According to HSE06@PBE, AlAs$_{3}$In$_{2}$ (I-4m2, #119) (uniaxially strained by -2% along [110]) has a calculated band gap E$_{g}$ of 0.9 eV.